DFT results

Ga2Al4P5As (Cm), +1% biaxial strain in the (001) plane | r2SCAN meta-GGA | a-axis length 13.02 Å | lattice constant b 3.929 Å | c-axis lattice parameter 10.92 Å | crystal density 3.138 g/cm3 | average nearest-neighbor distance 2.379 Å | minimum first-shell distance around Ga 2.363 Å